Simulation summary

formula; symmetry; case; functional; remark; result
H₂O* dissociation to OH* + H* on the NiAl(110) surface exposing both Al and Ni; -; -; rev-vdW-DF2; this method missed its lab check; "forward activation barrier from the adsorbed reactant 0.56 eV; transition-state energy referenced to the vapor-phase reactant 0.01 eV"
beta-Si₃N₄; #176; Ag interstitial defect, total magnetization (μB): 1 for q = 0, 0 for q = -1; DFT-HSE06; such energies were too low in their lab check; "vertical emission energy for radiative electron capture at charge state 0 0.28 eV; vertical photoionisation energy for electron release from charge state -1 2.14 eV; photon energy of vertical emission on hole capture at charge -1, if radiative 3.62 eV; optical ionization energy (vertical) for hole detrapping from charge 0 5.49 eV"
amorphous InGaO_x (In/Ga = 3/1); -; "In atom (bonded to 4 O; to 6 O without the defect; 2.39 Å from the defect) at an O vacancy (charge +2; the missing O was bonded to 3 In and 1 Ga; nearest metals In at 2.4 Å, In at 2.4 Å, In at 2.7 Å, Ga at 3.0 Å and Ga at 3.5 Å)"; HSE06 on r2SCAN geometries; "such values missed their lab check, which had only other elements; a learned potential made the glass; includes a lasting rearrangement of the glass; the sign means little, as η is near 1"; ¹¹⁵In quadrupolar coupling constant C_Q -341 MHz
hexagonal La₂O₃; #164; Ru interstitial defect; DD-RSH-CAM; "a lower state may be missing; a further charge may be stable; this method missed its lab check"; "max. stable charge state q 5 e; minimum stable charge state 0.00 e"
aqueous cleavage of the Sn-O bond of Sn(CH3)(OH)2-OSn(OH)2CH3 (a cluster model of a tin-oxo resist) by acetic acid; -; 1 M etchant, 3 more waters treated explicitly, bond from the metal to the incoming group forms first; ωB97M-V/SMD//B3LYP-D4; "this method missed its lab check; no saddle was found, so a constrained structure stands in for it; includes the metal's uptake of water; the metal may hold too few waters; forms with a further bridge, which can be much lower, were left out"; "relative electronic energy of TS1 (Sn–O bond forming, separated reactants = 0) -56.2 kJ mol⁻¹; electronic energy of the second transition state relative to the separated reactants (Sn-O forms and Sn-O breaks) -74.9 kJ/mol"
amorphous TiO2 with 4.1 OH per nm²; -; "reaction C4H9S* + H2O → BuSH + OH* at a full inhibitor layer of butanethiol (bound by BuSH + OH* → C4H9S* + H2O; 2.7 per nm²), 1.46 nm² cell, gas at 10 Pa"; transition-state theory on r2SCAN+rVV10; "this method missed its lab check on layers' densities and losses; one patch of a glass that a learned potential made"; "decadic logarithm of the rate constant for release of the gaseous product from the surface in s⁻¹ at 250 °C 9.2; log10 γ (γ = reaction probability per collision) at 250 °C -0.9"
hydroxylated monoclinic ZrO2(-111), with 4.5 bridging OH per nm²; -; "reaction O-[C5H13O2Si]* + MoO2Cl2 → O-MoOCl2(O[C5H13O2Si])* at a full inhibitor layer of trimethoxy(propyl)silane (bound by Si(nPr)(OMe)3 + H* → SiC5H13O2* + CH4O; 2.3 per nm²), 1.33 nm² cell, gas at 10 Pa"; transition-state theory on optB88-vdW//r2SCAN+rVV10; "not checked against measurements; from a constrained structure, not a true saddle; other bonds change too; the product can fall back, so it assumes a further step that takes 1 s; the true top may be higher; with estimated vibrations"; "base-10 logarithm of the per-site net rate in s⁻¹ at 250 °C, assuming no competing reactions -11.5; base-10 logarithm of the per-site net rate in s⁻¹ at 400 °C, assuming no competing reactions -12.2; base-10 logarithm of the per-site net rate in s⁻¹ at 550 °C, assuming no competing reactions -12.7"
initially bare Cu(111), after adsorbing 13.7 F per nm²; -; removal of one surface atom as Cu(g), 0.66 nm² cell; RPBE//r2SCAN+rVV10; "not checked against measurements; a rebuilt layer, which a real surface needn't reach; an upper bound"; minimum removal energy over the sites sampled, any ligands coming from the surface 2.98 eV
AlCl₃ on C-type (bixbyite) Y₂O₃(111) after fluorination to 9.3 F per square nanometre; -; associative (non-dissociative) adsorption at 0.52 nm⁻²; HSE06-D3//r2SCAN+rVV10; "not checked against measurements; one of several forms of this termination; counts from the monomer, though the vapour can be largely dimers"; energy of adsorption, negative when adsorption is favorable -3.44 eV
OH-terminated α-cristobalite SiO₂(101) (4.9 single silanols/nm²); -; "etch step (*CH2)2(*O)SiF + HF(g) → (*CH2)(*O)SiF2 + *CH3 (HF breaking the Si-C back bond; CH2 in place of two of the site's O neighbours), surface unit cell of 1.63 nm²"; HSE06-D3(BJ)//r2SCAN+rVV10; r2SCAN+rVV10 missed its lab check on barriers; "ΔE‡ relative to the adsorbed state 2.31 eV; TS energy relative to separated reactants 1.68 eV; backward reaction barrier 2.52 eV"
first transition state in the aqueous oxidation of the Si-Si bond of Si(OH)2F-SiH3 (a cluster model of silicon) by HO2⁻; -; "3 further explicit waters, etchant at 1 mol/L, multistep oxidation; at this point: Si-O forms"; B3LYP-D4/C-PCM; -; "Si–Si distance to the leaving group 2.329 angstrom; absolute value of the imaginary frequency 75 cm^-1; d(Si–O) of the forming bond 2.421 angstrom; forming bond–leaving group bond angle 74 degrees"
F in place of O in the W(001)/Hf₀.₅Zr₀.₅O₂ (orthorhombic)/W(001) heterostructure; -; site bound to 1 Hf and 2 Zr in the o-Hf₀.₅Zr₀.₅O₂ layer, 9.0 Å away from the electrode's terminating plane at interface 2, defect density 7.5 × 10¹³ cm⁻²; DFT-HSE06; one site in one model; "q at EF of the electrode 1 e; defect-induced gain in Bader electrons of the electrode 0.24; shortest bond length of the F atom, to Zr 2.17 angstrom; net atomic charge of F from Bader analysis -0.82 e"
wurtzite AlN:O with 6.25% anion-site substitution and 2.08% of cation sites vacant for charge compensation; -; (0001) film at +3% biaxial strain, Al47N45O3 cell, single domain; DFT-r2SCAN; not checked against measurements; "elastic stiffness constant C11 337 GPa; elastic stiffness constant C12 92 GPa; elastic stiffness constant C13 102 GPa; elastic stiffness constant C33 277 GPa; elastic stiffness constant C44 127 GPa"
amorphous InGaZnO4; -; Zn atom (bonded to 4 O at 1.91 to 2.03 Å), defect-free, quenched sample 4; DFT-r2SCAN; "such values missed their lab check; a learned potential made the glass"; "⁶⁷Zn quadrupolar coupling constant C_Q 16.7 MHz; EFG tensor asymmetry 0.34"
alpha-Al₂O₃; #167; Pb replacing Al, q = +1, defect density 1×10²⁰ cm⁻³, without phonon-carrier scattering, orientational average; HSE06 (partly with r2SCAN force constants) + T-matrix and Boltzmann transport; "the same calculation in r2SCAN missed its lab check on dopants that give free carriers; the defect's scattering is probably a little low; may not be converged in the phonon mesh"; "κph at T = 200 K 36.6 W m-1 K-1; κph at T = 400 K 19.0 W m-1 K-1; κph at T = 600 K 13.3 W m-1 K-1"
fluorinated monoclinic HfO2(-111), with 18.3 F per nm²; -; "O atom (bonded to C, and to Hf of the surface; accepting an H bond from O) of intact adsorbed hexafluoroacetylacetone (enol), coverage 0.76 per nm²"; r2SCAN ΔSCF on r2SCAN+rVV10 geometries; "its lab check passed, but had no case like this; the surface is metastable, as it has a lower form; a bond of the surface opens"; "EB(O 1s) (adsorbate-free surface E_vac = 0, calibrated to one experimental line) 539.10 eV; oxygen 1s core-electron binding energy shift (ΔCEBE) from the same level in the substrate 1.26 eV; initial-state contribution to the O 1s core-level shift relative to the substrate peak 0.58 eV; O 1s XPS shift due to final-state effects, measured from the substrate's own peak 0.68 eV"
Li and Al co-doped wurtzite ZnO (4.17% and 4.17% of cation sites, respectively); -; 0 GPa, Zn₄₄Li₂Al₂O₄₈ quasirandom supercell, single configuration; DFT-PBEsol; the same calculation in r2SCAN+rVV10 missed its lab check; "ε∞ (E ⊥ c) 4.87; high-frequency dielectric constant parallel to the c axis 4.94"
Li adatom on a free-standing 1H-MoS₂ monolayer with a nearest-neighbour S divacancy in the top layer; -; -; RPBE on r2SCAN+rVV10 geometries; not checked against measurements; "Eb(top→bottom) through the sheet, referenced to the landing site 4.49 eV; ΔE‡ for upward passage through the sheet, relative to the landing site on the lower face 4.44 eV"
InN; #186; pure screw threading dislocation with b = [0001], b = [0001], line direction [0001], lowest-energy core found, dislocation dipole with 20 Å core separation; LAK on r2SCAN geometries; "the same calculation in HSE06 missed its lab check; the cell has little or no gap, so it may not be converged"; "highest occupied electronic state referenced to the bulk valence band edge (bulk Eg = 0.23 eV) 0.94 eV; lowest empty electronic level referenced to the bulk Ev (Eg,bulk = 0.23 eV) 1.06 eV"
zincblende Si₀.₅Ge₀.₅; -; B interstitial defect, chemically ordered alloy, defect charge +1; DFT-r2SCAN; "such values missed their lab check; one k-point can split like atoms by about 0.3 eV; the frozen core may make Si's shifts 10 to 20% too large"; "Si 2p XPS binding energy shift from the pristine host (initial-state approximation, one atom 1.0 Å away from the defect center) 0.97 eV; initial-state chemical shift of the Si 2p binding energy with respect to the defect-free host, averaged over 3 atoms located 3.2 Å from the center of the defect 0.49 eV; Si 2p XPS binding energy shift from the pristine host (initial-state approximation, one atom 4.1 Å away from the defect center) 0.31 eV; initial-state chemical shift of the Si 2p binding energy with respect to the defect-free host, averaged over 3 atoms located 4.7 Å from the center of the defect 0.20 eV"
gas-phase reaction BiPhCl2 → BiCl2 + Ph; -; -; a collision-limit estimate on PBE0-D3(BJ); not checked against measurements; "log₁₀ of the upper-bound high-pressure-limit rate coefficient in s⁻¹ at 200 °C -7.4; log₁₀ of the upper-bound high-pressure-limit rate coefficient in s⁻¹ at 300 °C -2.8; log₁₀ of the upper-bound high-pressure-limit rate coefficient in s⁻¹ at 400 °C 0.5"
diamond-cubic Ge; -; Ta interstitial defect; DFT-HSE06; "a lower state may be missing; this method missed its lab check"; minimum stable charge state 0.00 e
fragmentation of adsorbed SiH₃SiH₂ into SiH₃ and SiH₂ adspecies on Si-terminated CoSi₂(111); -; -; harmonic transition-state theory on r2SCAN+rVV10//rev-vdW-DF2; "the same calculation in rev-vdW-DF2 missed its lab check on barriers; no saddle was found on the path"; common logarithm of the rate constant of the back reaction in s⁻¹ per site, at 300 °C and unit coverages 10.2
dissociative electron ionisation of an isolated MoH₂F₃ molecule giving neutral MoHF₃, H⁺ and 2 outgoing electrons; -; -; CCSD(T)//ωB97X-D3(BJ); not checked against measurements; thermochemical onset at 0 K 15.37 eV
otherwise H-terminated Si(110); -; band of the Ge-Si stretch of SiH3 bonded to Ge (2 modes per cell) at the reacting site after the step Si2H6(g) → SiH3* + SiH3* (at two bonded surface atoms (bare Ge and bare Ge)), 1.3 nm² supercell; r2SCAN+rVV10; the product may have lower forms; "intensity-weighted centroid of the harmonic frequencies 337 cm^-1; harmonic frequency ω of the deuterated analog (D for H) 325 cm^-1"
ZB GaAs; -; P replacing Ga, charge state +2, free-carrier scattering neglected, defect concentration 1 × 10²⁰ cm⁻³; HSE06 (partly with r2SCAN force constants) + T-matrix and Boltzmann transport; "the same calculation in r2SCAN missed its lab check on dopants that give free carriers; the defect's scattering is probably a little low"; "lattice thermal conductivity (T = 300 K, boundary mean free path Λb = 20 nm) 5.95 W m-1 K-1; lattice thermal conductivity (T = 300 K, boundary mean free path Λb = 100 nm) 12.6 W m-1 K-1; lattice thermal conductivity (T = 300 K, boundary mean free path Λb = 1000 nm) 24.0 W m-1 K-1"
initially unpassivated molybdenum (110) surface with fluorine adsorbed to an areal density of 21.5 atoms/nm²; -; surface unit cell of 0.84 nm²; r2SCAN+rVV10; a rebuilt layer, which a real surface needn't reach; no. of broken back bonds (whole cell) 6
gaseous WMe3⁻; -; triplet, anion of: trimethyltungsten; PBE0-D3(BJ)//ωB97X-D3(BJ); the singlet is spin-contaminated, so the true gap is probably about twice this; triplet-to-singlet electronic energy change 0.51 eV
bilayer of α-In2Se3-type In2S3 (fourfold side up) on α-In2Se3-type In2S3 (fourfold side down) sliding from AbBcA BcAaB to AbBcA CaBbC stacking; -; stacking listed bottom to top, anions in uppercase; optB86b-vdW; "not checked against measurements; sensitive to the choice of valence shells"; "interlayer binding energy (in AbBcA BcAaB stacking) 20.11 meV/Å²; peak interlayer shear stress (out of AbBcA BcAaB stacking) 411 MPa"
amorphous InGaZnO_x (In/Ga/Zn molar ratio 3/2/1); -; H on metal at interstitial H (charge -1); LAK on r2SCAN geometries; "such values missed their lab check, which had only other elements; a learned potential made the glass; some sites aren't minima in HSE06; some sites include a lasting rearrangement of the glass; most sites probably have a lower form"; "²H nuclear quadrupole coupling constant C_Q (mean absolute value, 7 sites) 0.060 MHz; smallest absolute ²H quadrupole coupling constant C_Q among 7 sites 0.039 MHz; max abs(C_Q) for ²H over 7 sites 0.084 MHz; SD (1σ) of abs(C_Q) for ²H over 7 sites 0.016 MHz"
fragmentation of adsorbed Al(C₂H₅)₃I into Al(C₂H₅)₂I and C₂H₅ adspecies on Al-terminated Al₃Ti(110); -; -; optB88-vdW//rev-vdW-DF2; this method puts whole depositions too far uphill; surface reaction energy ΔE, each adsorbate in its own cell -0.22 eV
amorphous InZnO_x (In/Zn = 1/5); -; "Zn atom (neighbours O at 1.92, 1.93, 1.96 and 1.97 Å; nearest metal Zn at 2.79 Å; 3.03 Å from the defect) at interstitial H (charge 0; as H on metal; nearest metals Zn at 1.7 Å, Zn at 1.8 Å, Zn at 2.1 Å, Zn at 3.0 Å and Zn at 3.1 Å)"; DFT-r2SCAN; "a learned potential made the glass; the structure isn't a minimum in HSE06; the isotropic part lacks core polarization; this form is never the stable one in HSE06"; "zinc-67 isotropic hyperfine constant -8.5 MHz; smallest-magnitude principal value of the ⁶⁷Zn hyperfine tensor -5.8 MHz; intermediate-magnitude principal value of the ⁶⁷Zn hyperfine tensor -9.3 MHz; ⁶⁷Zn HFC tensor principal value of greatest magnitude -10.3 MHz"